Calculated properties

amorphous HfO2 with 6.7 OH per nm², reaction OH* + toluidine → C7H8N* + H2O (toluidine = p-toluidine), 1.19 nm² cell, gas at 10 Pa by transition-state theory on rev-vdW-DF2//r2SCAN+rVV10 (remark: this method missed its lab check on sticking probabilities; one patch of a glass that a learned potential made) -> log10 of the net turnover frequency in s⁻¹ at 150 °C, neglecting competing reactions -4.5, log10 of the net turnover frequency in s⁻¹ at 250 °C, neglecting competing reactions -3.1, log10 of the net turnover frequency in s⁻¹ at 350 °C, neglecting competing reactions -2.2, log10 of the net turnover frequency in s⁻¹ at 450 °C, neglecting competing reactions -1.6